La2Mg15Al2 (R-3m) | DFT-r2SCAN | average QTAIM charge of La 1.13 e | average QTAIM charge of Mg 0.97 e | average QTAIM charge of Al -1.72 e
La3AgGa3Ge2 (P-62m) | DFT-r2SCAN | electronic density of states at the Fermi level N(EF) 0.49 per eV per atom